Calculated properties

compound; case; method; remark; result
CH3 adsorbed on Ir(111) with a precoverage of 5.8 CH3C nm⁻²; A = 1.03 nm²; RPBE//rev-vdW-DF2; the same calculation in rev-vdW-DF2 missed its lab check on clean surfaces; "adsorption energy E_ads (negative = bound) -1.38 eV; change in adsorption energy relative to the clean surface (positive = weaker binding) 0.30 eV"
SiMe3(NMe2) adsorbed on Si(100)-(2×1), with one Cl on each dimer atom; coverage 0.85 per nm², intact; ωB97M-V//r2SCAN+rVV10; not checked against measurements; adsorption energy (negative if bound) -0.50 eV